hexagonal NiCuSi in P63/mmc by DFT-r2SCAN => compression modulus 194 GPa